MgSb2Te2Se2 (R-3m) (temperature: 300, bands: hse06, carriers: electrons, doping: 19) was studied in AMSET without the carriers' screening of phonons (r2SCAN's bands fitted to HSE06's, with spin-orbit coupling), where its n-type Seebeck coefficient S (10¹⁹ cm⁻³, 300 K, AMSET) equals -97 μV K⁻¹, its (S²σ)_max (n-type, T = 300 K, AMSET) equals 3.1 μW/(cm K²), its AMSET power factor at 300 K and optimal electron doping along the most favourable axis equals 18.0 μW/(cm K²), its ratio of the maximum n-type power factor along the best axis to the worst-axis power factor at the same carrier concentration (AMSET, 300 K) equals 1.1 and its peak n-type ZT at 300 K with an assumed lattice thermal conductivity equals 0.08. Al3Ga2SeI8Br (P1, triclinic) was studied in DFT-r2SCAN, where its volume equals 44.8 Å³/atom.